DFT results

crystal, symmetry, method, total magnetic moment per atom [Bohr magnetons per atom]
Ba3Sr2Nb4O15, "P-3m1, No. 164", DFT (r2SCAN), 0.00
PbTiO4, "P2_12_12, No. 18", DFT (r2SCAN), 0.00